Simulation summary

When InAl4AsSb4 in R3m is calculated with MS1 (remark: doubtful: it includes the strain energy of another functional's geometry), the formation enthalpy is -0.24 eV per atom.